Simulation summary

Task: estimate the PBEsol ΔSCF on r²SCAN+rVV10 geometries result for an N atom (in C6H18HfN3; bonded to 2 C and Hf; one of 2 alike) of the adsorbed product of the step Hf(NMe2)4 → Hf(NMe2)3* + NMe2* on clean Ge(100)-p(2×2) with buckled dimers (adsorbate coverage of 0.78 per nm²) (remark: its lab check passed, but had no case like this; the product may have lower forms).
Answer: N 1s XPS binding energy referred to the vacuum level of the surface before adsorption and calibrated to a single measured peak 403.36 eV

Q: What does PBEsol ΔSCF on r²SCAN+rVV10 geometries give for an N atom (in C2H6N; bonded to 2 C, and to Si of the surface) of reacted SiMe2(NMe2)2 (split into C4H12NSi (on Ge and Si) and C2H6N (on Si)) on bare Si0.5Ge0.5(100), with buckled dimers (p(2×2)) (coverage 0.82 per nm²) (remark: its lab check passed, but had no case like this; one random arrangement of the alloy; other products may be lower)?
A: The N 1s XPS binding energy referred to the vacuum level of the surface before adsorption and calibrated to a single measured peak is 403.28 eV.